DFT results

Crystal & Space group & System & Functional & Result \\
\hline
Mo2Ge3 & C2/m & (100) surface, 11.1 Å film & hybrid DFT (HSE06) & electron work function 4.93 eV \\
La8Ru3Pt2 & P-1 & neutral Pt-on-La antisite (next to 2 Pt and 2 Ru), 26-atom cell & optB88-vdW & DOS near EF (about ±0.4 eV) 0.740 states/eV per atom \\
Pt3Al & Pm-3m & (311) surface, 4.7 Å film & HISS & calculated Eg 0.00 eV \\
SnSi7Ge8 & P3m1, no. 156 & - & GFN1-xTB (tight binding) & Hill-averaged shear modulus GH 35.22 GPa; Hill Young's modulus EH 91.34 GPa; C11 128.0 GPa; C12 53.69 GPa; C13 41.10 GPa \\